Calculated properties

ZrMoP$_2$ (Imm2, orthorhombic), (0 1 0) surface plane, slab thickness = 3.4 Å; DFT (PBEsol); mean distance to the nearest neighbour 2.417 Å; distance between the film's outermost nuclei 4.821 Å; shortest distance between two atoms 2.382 Å
ordered Sn$_{0.5}$Ge$_{0.5}$S (Pmc2$_1$, orthorhombic), sheet, 1-layer-thick film; rVV10; mean distance to the nearest neighbour 2.512 Å; height between the outermost atoms 2.763 Å; lattice constant a 3.923 Å; lattice constant b 4.360 Å
MgZn3S2Se2 (P3m1), (11-20) surface, 9.8 Å film; DFT (PBEsol); mean distance to the nearest neighbour 2.353 Å; distance between the film's outermost nuclei 8.770 Å; shortest distance between two atoms 2.231 Å
TaNSe (P21/c), (001) surface, 8.4 Å film; DFT (PBEsol); mean distance to the nearest neighbour 2.143 Å; distance between the film's outermost nuclei 9.540 Å; shortest distance between two atoms 1.868 Å
ordered GaP$_{0.6}$As$_{0.4}$ (R3m, rhombohedral), (11$\bar{2}$0) surface plane, slab thickness = 5.9 Å; DFT (PBEsol); mean distance to the nearest neighbour 2.368 Å; distance between the film's outermost nuclei 4.533 Å; shortest distance between two atoms 2.319 Å
MgNi$_2$O$_3$ (P$\bar{3}$m1, trigonal), (10$\bar{1}$0) surface plane, slab thickness = 5.1 Å; DFT (PBEsol); mean distance to the nearest neighbour 1.870 Å; distance between the film's outermost nuclei 3.754 Å; shortest distance between two atoms 1.804 Å
Ti$_2$CN (Pmmn, orthorhombic), (0 1 0) surface plane, slab thickness = 6.4 Å; DFT (PBEsol); mean distance to the nearest neighbour 2.072 Å; distance between the film's outermost nuclei 4.353 Å; shortest distance between two atoms 2.003 Å
CuAl2-type Ta$_2$Ni, (1 0 1) surface plane, slab thickness = 3.8 Å; DFT-LDA; mean distance to the nearest neighbour 2.463 Å; distance between the film's outermost nuclei 2.192 Å; shortest distance between two atoms 2.403 Å
15R-zinc sulphide (R3m, rhombohedral), (11$\bar{2}$0) surface plane, slab thickness = 5.7 Å; DFT (PBEsol); mean distance to the nearest neighbour 2.262 Å; distance between the film's outermost nuclei 4.062 Å; shortest distance between two atoms 2.232 Å
LiScTe$_2$ (R3m, rhombohedral), (11$\bar{2}$0) surface plane, slab thickness = 4.6 Å; DFT (PBEsol); mean distance to the nearest neighbour 2.752 Å; distance between the film's outermost nuclei 2.647 Å; shortest distance between two atoms 2.703 Å
t-lanthanum vanadate, (1 0 0) surface plane, slab thickness = 3.8 Å; DFT (PBE); mean distance to the nearest neighbour 1.834 Å; distance between the film's outermost nuclei 2.552 Å; shortest distance between two atoms 1.704 Å
ordered AlP$_{0.5}$As$_{0.5}$ (Pmn2$_1$, orthorhombic), (1 1 0) surface plane, slab thickness = 13.6 Å; r2SCAN meta-GGA; mean distance to the nearest neighbour 2.359 Å; distance between the film's outermost nuclei 11.94 Å; shortest distance between two atoms 2.245 Å
CrCo, (110) film, ≈9-Å-thick layer, film plane {100} in the underlying cubic frame, outermost Cr exchanged for W; DFT (PBEsol); mean distance to the nearest neighbour 2.443 Å; height between the outermost atoms 7.210 Å; distance from a replaced site to the nearest atom of the rest of the film 2.462 Å
Nb2O5 (P21/m), sheet, 2 layers; PBE+D3(BJ); mean distance to the nearest neighbour 1.828 Å; height between the outermost atoms 14.69 Å; mean spacing of the layers 7.119 Å
rutile tin dioxide (P4$_2$/mnm, tetragonal), (1 0 0) surface plane, slab thickness = 4.8 Å; DFT (PBEsol); mean distance to the nearest neighbour 2.017 Å; distance between the film's outermost nuclei 4.463 Å; shortest distance between two atoms 2.011 Å
GeSi$_2$N$_4$ (P2$_1$/m, monoclinic), (0 1 0) surface plane, slab thickness = 4.4 Å; DFT (PBEsol); mean distance to the nearest neighbour 1.709 Å; distance between the film's outermost nuclei 3.683 Å; shortest distance between two atoms 1.621 Å
TaSi2 (I4/mmm), (001) surface, 8.2 Å film; DFT (PBE); mean distance to the nearest neighbour 2.561 Å; distance between the film's outermost nuclei 6.373 Å; shortest distance between two atoms 2.546 Å
Pb$_4$C$_3$Ge (P3m1, trigonal), (11$\bar{2}$0) surface plane, slab thickness = 5.9 Å; DFT (PBE); mean distance to the nearest neighbour 2.037 Å; distance between the film's outermost nuclei 4.817 Å; shortest distance between two atoms 1.278 Å
ordered Ta$_{0.5}$Nb$_{0.5}$C (P$\bar{6}$m2, hexagonal), (11$\bar{2}$0) surface plane, slab thickness = 9.2 Å; DFT (PBE); mean distance to the nearest neighbour 2.166 Å; distance between the film's outermost nuclei 7.521 Å; shortest distance between two atoms 2.030 Å
HfSiC2 (R3m), (11-20) surface, 8.3 Å film; DFT (PBE); mean distance to the nearest neighbour 1.942 Å; distance between the film's outermost nuclei 6.967 Å; shortest distance between two atoms 1.820 Å
PdCoOSe (R3m, rhombohedral), (11$\bar{2}$0) surface plane, slab thickness = 4.8 Å; DFT (PBE); mean distance to the nearest neighbour 2.012 Å; distance between the film's outermost nuclei 3.620 Å; shortest distance between two atoms 1.830 Å
Ta5Nb (P2/m), (100) surface, 11.4 Å film; DFT (PBEsol); mean distance to the nearest neighbour 2.710 Å; distance between the film's outermost nuclei 9.707 Å; shortest distance between two atoms 2.579 Å
titanium monosilicide (TiSi), (100) film, thickness ~11 Å, Hf replacing the outermost Ti atoms; DFT (PBEsol); mean distance to the nearest neighbour 2.648 Å; height between the outermost atoms 9.386 Å; distance from a replaced site to the nearest atom of the rest of the film 2.718 Å
NbMoN$_2$ (P$\bar{6}$m2, hexagonal), (11$\bar{2}$0) surface plane, slab thickness = 7.2 Å; DFT (PBEsol); mean distance to the nearest neighbour 2.095 Å; distance between the film's outermost nuclei 5.690 Å; shortest distance between two atoms 2.003 Å
NbOSe (P63mc), sheet, 2 layers; PBE+D3(BJ); mean distance to the nearest neighbour 2.261 Å; height between the outermost atoms 8.476 Å; mean spacing of the layers 5.657 Å
MgZn$_2$O$_3$ (C2, monoclinic), (1 0 0) surface plane, slab thickness = 14.5 Å; DFT (PBEsol); mean distance to the nearest neighbour 1.942 Å; distance between the film's outermost nuclei 12.93 Å; shortest distance between two atoms 1.852 Å
ordered Mg$_{0.5}$Zn$_{0.5}$O (R3m, rhombohedral), (11$\bar{2}$0) surface plane, slab thickness = 8.1 Å; DFT (PBEsol); mean distance to the nearest neighbour 1.920 Å; distance between the film's outermost nuclei 6.489 Å; shortest distance between two atoms 1.851 Å
Ru$_2$PtNi (Cm, monoclinic), (0 1 0) surface plane, slab thickness = 5.3 Å; DFT (PBEsol); mean distance to the nearest neighbour 2.463 Å; distance between the film's outermost nuclei 3.966 Å; shortest distance between two atoms 2.403 Å
YGaAlN$_3$ (P2$_1$, monoclinic), (1 0 0) surface plane, slab thickness = 10.2 Å; DFT (PBE); mean distance to the nearest neighbour 1.943 Å; distance between the film's outermost nuclei 8.609 Å; shortest distance between two atoms 1.817 Å
BaMg$_2$P$_2$ (P$\bar{3}$m1, trigonal), (11$\bar{2}$0) surface plane, slab thickness = 13.2 Å; DFT (PBE); mean distance to the nearest neighbour 2.709 Å; distance between the film's outermost nuclei 11.06 Å; shortest distance between two atoms 2.526 Å
MnNbSi$_2$ (P2$_1$, monoclinic), (0 0 1) surface plane, slab thickness = 9.5 Å; DFT (PBEsol); mean distance to the nearest neighbour 2.375 Å; distance between the film's outermost nuclei 8.042 Å; shortest distance between two atoms 2.235 Å
cadmium selenide (CdSe), (10-10) film, thickness ~11 Å, S replacing the outermost Se atoms; DFT (PBEsol); mean distance to the nearest neighbour 2.533 Å; height between the outermost atoms 8.799 Å; distance from a replaced site to the nearest atom of the rest of the film 2.413 Å